Simulation summary

[optB88-vdW] Zn2GeSiAs4 in I-42m (remark: doubtful: it includes the strain energy of another functional's geometry): formation energy per atom = -0.13 eV/atom
[PBEsol] Cs4BiSb3N4 in Cm: bulk modulus K = 11 GPa